DFT results

DFT (r2SCAN) gives Ni2HfGe2 (No. 139) a ρ of 10.14 g/cm^3, a formation energy ΔEcp relative to the most competing phases of 109 meV/atom, an energy of cohesion of 5.16 eV atom⁻¹ and a density of states at the Fermi level of 0.48 per eV per atom.
r2SCAN+rVV10 gives Pd3HgTe2 (No. 164) a calculated Eg of 0.0 eV.